HSE06 hybrid DFT run on BaHg2(AsO4)2 (R-3) finished: computed E_gap = 2.6 eV
G0W0 with spin-orbit coupling run on tetragonal Na4SnTe4 (P-421c) finished: computed E_gap = 2.2 eV
DD-RSH-CAM with spin-orbit coupling run on tetragonal GeO2 (I4/m) finished: computed E_gap = 6.9 eV; vs lab value: GeO2 (rutile, P42/mnm): band gap 4.68 eV
r2SCAN meta-GGA run on orthorhombic Ba2HfReN5 (Cmcm) finished: computed E_gap = 0.8 eV
DD-r²SCANH with spin-orbit coupling run on rhombohedral NaInSe2 (R-3m) finished: computed E_gap = 2.2 eV
r²SCAN+U run on monoclinic MnCrSiO4 (P21/c) finished: computed E_gap = 2.0 eV
r²SCAN+rVV10 run on monoclinic TaS3 (P21/m) finished: computed E_gap = 0.1 eV; vs lab value: TaS3 (orthorhombic, C2221): band gap 0.11 eV (charge-density-wave (Peierls) gap 2Δ, below the Peierls transition, magnetic susceptibility vs temperature)
r²SCAN+U run on orthorhombic YAlB2O6 (P212121) finished: computed E_gap = 6.8 eV